Calculated properties

wurtzite beryllium oxide, Be vacancy neighboring a F atom occupying an O lattice site, charge -1 / r2SCAN / Be Bader charge averaged over 2 atoms located 3.4 Å from the center of the defect 1.72 e